Calculated properties

We ran LDA on Ge2ZrTiO6 (space group Pmm2) and found that its formation energy is -2.50 eV per atom.
When Ge5C3 (space group Pmm2) is calculated with LDA, the formation energy is 0.53 eV per atom.
When HfTaNbZrO8 (space group Cmm2) is calculated with PET-OMat-S (machine-learned potential), the cell volume per atom is 12.6 Å3/atom.
When RuCo3Si4 (space group R3) (-1% biaxial strain in the (0001) plane) is calculated with PBEsol, the DOS within ~0.2 eV of EF is 0.577 states/eV per atom, the spin polarization P close to the Fermi level is -34.41 %, the largest atomic spin magnetic moment is 0.254 μ_B, the strain energy per atom is 2.794 meV/atom and the half-trace of the in-plane stress tensor (compression negative) is -4.154 GPa.